Computed values

Crystal  Case  Method  Remark  Result
(101) surface of α-cristobalite SiO2 with a single-silanol density of 4.9 nm⁻²  etch step (*O)3Si(OH) + H2O(g) → (*O)2Si(OH)2 + *OH (H2O breaking the Si-O back bond, with a neighbouring group of the surface as the proton's relay), 1.63 nm² surface cell  rev-vdW-DF2//r2SCAN+rVV10  not checked against measurements  E_ads of the reactant (negative if bound) -0.69 eV; ΔE_rxn from isolated reactants to product 0.59 eV; product energy relative to the separated reactants at the best site found -0.07 eV
silicon (100) surface in the 2×1 reconstruction with one hydrogen atom at each end of every dimer  etch step (*Si)2(*SiH)SnF + HF(g) → (*Si)2SnF2 + *SiH2 (HF breaking the Sn-Si dimer bond; Sn in place of the reacting Si atom), 1.18 nm² surface cell  HSE06-D3(BJ)//r2SCAN+rVV10  not checked against measurements  E_ads of the reactant (negative if bound) -0.56 eV; ΔE_rxn from isolated reactants to product -0.36 eV